Calculated properties

amorphous phase of GeSe2, reaction Se-Se + HBr → Se-Br + H-Se of one molecule with one Se-Se bond, at one 2.35 Å bond picked as typical, with the attacked Se bonded to 1 Se and 1 Ge, and the leaving Se to 1 Se and 1 Ge at an angle of 91° to the bond, at the transition state
functional: r2SCAN+rVV10
remark: a learned potential made the glass
Bader charge on Se at the site of attack: -0.17 e
partial charge (Bader) on the leaving Se: 0.10 e
Bader charge on the Br atom of the molecule: -0.60 e
atoms-in-molecules (AIM) net charge of the transferred hydrogen: 0.02 e